1. low-density amorphous InGaZnO₄ (5.24 g/cm³), O atom (neighbours Ga at 2.00 Å (which has 5 O), Zn at 2.03 Å (5 O), Zn at 2.08 Å (4 O), In at 2.10 Å (4 O); 2.91 Å from the defect) at an O vacancy (charge +2; the missing O was bonded to 1 In, 1 Ga and 1 Zn; nearest metals In at 2.6 Å, Zn at 2.9 Å and Zn at 3.4 Å): LAK ΔSCF on r²SCAN geometries (remark: not checked against measurements; a learned potential made the glass; includes a lasting rearrangement of the glass; without the cell's charged background, about 0.2 eV higher per unit of positive charge) core-level O 1s binding-energy shift (relative to its element's mean in the defect-free film) 0.63 eV